Simulation summary

formula	symmetry	system	theory	result
MoSe₁.₈₇₉Te₀.₁₂₁	R3m, rhombohedral	random alloy	DFT-HSE06	band gap from the valence band maximum to the conduction band edge near k = (0.33, 0.33, 0.25) 1.51 eV
Bi₂S₀.₇₅Se₂.₂₅	Pnma, orthorhombic	random alloy	DFT-HSE06	band gap from the valence band maximum to the conduction band edge near k = (0, 0.14, 0) 1.72 eV; band gap from the valence band maximum to the conduction band edge near k = (0.31, 0.31, 0) 1.76 eV; band gap from the valence band maximum to the conduction band edge near k = (0, 0.26, 0) 1.82 eV
GaTe₀.₃₆₄Se₀.₆₃₆	P6₃/mmc, hexagonal	random alloy	DFT-HSE06	K-valley conduction band energy relative to the VBM 1.93 eV
Sb2S0.312Se2.688	Pnma	random alloy	DFT-HSE06	Eg to the CB edge at the BZ-boundary k-point (0.5, 0, 0) 1.70 eV; band gap from the valence band maximum to the conduction band edge near k = (0.04, 0.28, 0.01) 1.81 eV
Zr₀.₅Hf₀.₅O₂	P2₁/c, monoclinic	random alloy	DFT-HSE06	band gap from the valence band maximum to the conduction band edge near k = (0.45, 0, 0.14) 5.37 eV
Y₀.₁₂₅Bi₀.₈₇₅VO₄	I4₁/amd, tetragonal	random alloy	DFT-HSE06	energy gap to the conduction band edge at the Γ point 4.21 eV; band gap from the valence band maximum to the conduction band edge near k = (0, 0, 0.19) 4.30 eV
RuSi0.625Ge0.375	P213	random alloy	DFT-HSE06	band gap from the valence band maximum to the conduction band edge near k = (0.3, 0.22, 0) 0.68 eV; band gap from the valence band maximum to the conduction band edge near k = (0.33, 0.1, 0) 0.69 eV
SnSe₁.₉₃₉O₀.₀₆₁	P3̄m1, trigonal	random alloy	DFT-HSE06	energy gap to the conduction band edge at the Γ point 1.78 eV